First-principles data

1. BaMg2N2 (P-3m1, #164), at 9 GPa: DFT (LDA) theoretical direct gap Eg,dir 1.104 eV
2. W3MoS3Se5 (P3m1, #156), +1% biaxial strain in the (0001) plane: r2SCAN+D3(BJ) (remark: without LO-TO splitting) highest-frequency Γ mode without LO–TO splitting 418 cm^-1
3. La3As2P (P-3m1): HSEsol theoretical band gap 0.00 eV
4. YAuP (P-6m2, #187): DFT-HSE06 Debye characteristic temperature from elastic data 281.6 K